DFT results

monoclinic GeN8Si2Sn3 (space group Pm), -0.75% uniaxial strain along [010]
functional: PET-OMat-S (machine-learned potential)
strain-induced change in total energy: 0.653 meV/atom
uniaxial stress (tension positive): -2.122 GPa

monoclinic GaInO3, -0.5% uniaxial strain along [010]
functional: PBEsol
strain-induced change in total energy: 0.207 meV/atom
uniaxial stress (tension positive): -1.089 GPa

Co2GeSi (space group P21), +3% shear strain between [001] and [010]
functional: PBEsol
strain-induced change in total energy: 3.502 meV/atom
shear stress: 3.333 GPa

cubic Al3GaP4 (aluminum gallium phosphide) (space group P-43m), +1.6% biaxial strain in the (111) plane
functional: PET-OMat-S (machine-learned potential)
strain-induced change in total energy: 5.969 meV/atom
average of the two in-plane principal stresses (tension taken as positive): 2.788 GPa